Calculated properties

transition-state theory on PBEsol with r²SCAN+rVV10's prefactor gives a single Mn adatom on Mo(110) (remark: the same calculation in r2SCAN+rVV10 missed its lab check on barriers) a rate per path of hopping in the easiest direction (25 °C) of 1.2e+07 s⁻¹, a rate per path of hopping in the easiest direction (100 °C) of 1.4e+08 s⁻¹, a rate per path of hopping in the easiest direction (250 °C) of 2.2e+09 s⁻¹ and a rate per path of hopping in the easiest direction (400 °C) of 1e+10 s⁻¹.